First-principles data

crystal & space group & theory & result \\
\hline
Rb2TeSe2 & Cmc21 & r²SCAN+rVV10 & dE_g/dP -9.7 meV/GPa; calculated V(dE_g/dV) 0.18 eV; calculated slope of the minimum direct gap vs. ln(V/V_0) -0.47 eV; incompressibility K 18.3 GPa \\
Sr4RuO6 & R-3c & r2SCAN & dE_g/dP -8.4 meV/GPa; calculated V(dE_g/dV) 0.88 eV; calculated slope of the minimum direct gap vs. ln(V/V_0) 0.88 eV; normalized volume derivative of the magnetic moment, (V/M)(dM/dV) 0.11; incompressibility K 105 GPa \\
GaBF4 & I-42m & r2SCAN & dE_g/dP -145 meV/GPa; calculated V(dE_g/dV) 2.92 eV; calculated slope of the minimum direct gap vs. ln(V/V_0) 2.23 eV; incompressibility K 20.2 GPa \\
BaNi3(CO3)4 & R32 & r²SCAN+U & dE_g/dP 33.4 meV/GPa; calculated V(dE_g/dV) -3.63 eV; calculated slope of the minimum direct gap vs. ln(V/V_0) -3.77 eV; normalized volume derivative of the magnetic moment, (V/M)(dM/dV) 0.00; incompressibility K 109 GPa \\
SrZn2P2 & I4/mmm & r2SCAN & dE_g/dP -40.8 meV/GPa; calculated V(dE_g/dV) 2.56 eV; calculated slope of the minimum direct gap vs. ln(V/V_0) 0.61 eV; incompressibility K 62.8 GPa \\
C6H6N4O8 & P-1 & r²SCAN+rVV10 & dE_g/dP -25.5 meV/GPa; calculated V(dE_g/dV) 0.46 eV; calculated slope of the minimum direct gap vs. ln(V/V_0) 0.90 eV; incompressibility K 18.1 GPa \\
LaHfSbO6 & P-31c & r2SCAN & dE_g/dP 34.9 meV/GPa; calculated V(dE_g/dV) -4.60 eV; calculated slope of the minimum direct gap vs. ln(V/V_0) -5.21 eV; incompressibility K 132 GPa \\
TlTaSe3 & Pnma & r²SCAN+rVV10 & dE_g/dP -128 meV/GPa; calculated V(dE_g/dV) 4.41 eV; calculated slope of the minimum direct gap vs. ln(V/V_0) 4.09 eV; incompressibility K 34.5 GPa \\
SrAg2GaF8 & P2/m & r2SCAN & dE_g/dP -38.0 meV/GPa; calculated V(dE_g/dV) 1.25 eV; calculated slope of the minimum direct gap vs. ln(V/V_0) 0.58 eV; normalized volume derivative of the magnetic moment, (V/M)(dM/dV) 0.05; incompressibility K 33.0 GPa \\
o-silicon phosphide & - & r²SCAN+rVV10 & dE_g/dP -189 meV/GPa; calculated V(dE_g/dV) 4.54 eV; incompressibility K 24.1 GPa \\
TiGeSe3 & Pnma & r²SCAN+rVV10 & dE_g/dP -16.0 meV/GPa; calculated V(dE_g/dV) 0.39 eV; calculated slope of the minimum direct gap vs. ln(V/V_0) 0.36 eV; incompressibility K 24.7 GPa \\
MoO(PO4) & Pnma & r²SCAN+U & dE_g/dP -21.3 meV/GPa; calculated V(dE_g/dV) 1.07 eV; calculated slope of the minimum direct gap vs. ln(V/V_0) 2.10 eV; normalized volume derivative of the magnetic moment, (V/M)(dM/dV) -0.02; incompressibility K 49.9 GPa \\